{"formula": "CsCu2IBrCl", "sg": "P21/m", "xc": "r2SCAN+rVV10", "ΔE_f [eV atom⁻¹]": -1.0}
{"formula": "intermetallic Ca5Ag2", "sg": "C2/c", "xc": "r2SCAN", "ΔE_f [eV atom⁻¹]": -0.2}
{"formula": "sodium niobium fluoride (NaNbF6)", "sg": "R-3", "xc": "r2SCAN", "ΔE_f [eV atom⁻¹]": -3.4}
{"formula": "potassium Kurrol's salt (KPO3)", "sg": "P21/c", "xc": "r2SCAN", "ΔE_f [eV atom⁻¹]": -2.5, "measured": "formation enthalpy = -1246 kJ/mol, or -2.583 eV/atom (monoclinic)"}
{"formula": "thallium lead plutonium bromide (TlPbPuBr6)", "sg": "P-31c", "xc": "r2SCAN+U", "ΔE_f [eV atom⁻¹]": -1.5}
{"formula": "gadolinium bismuth chromium oxide (GdBiCr2O8)", "sg": "Imm2", "xc": "r2SCAN+U", "ΔE_f [eV atom⁻¹]": -2.2}
{"formula": "intermetallic Ni8Pt6Cu", "sg": "P-1", "xc": "r2SCAN", "ΔE_f [eV atom⁻¹]": -0.1}
{"formula": "NbCo2Pt", "sg": "P4/mmm", "xc": "r2SCAN", "ΔE_f [eV atom⁻¹]": -0.3}
{"formula": "Rb6SeBr2Cl2", "sg": "C2/m", "xc": "r2SCAN+rVV10", "ΔE_f [eV atom⁻¹]": -1.8}
{"formula": "C15H10O3", "sg": "Cc", "xc": "r2SCAN+rVV10", "ΔE_f [eV atom⁻¹]": -0.2}
{"formula": "intermetallic YRh4CuGa2", "sg": "P4/mmm", "xc": "r2SCAN", "ΔE_f [eV atom⁻¹]": -0.6}
{"formula": "intermetallic Ba2Ag7In", "sg": "P-4m2", "xc": "r2SCAN", "ΔE_f [eV atom⁻¹]": -0.2}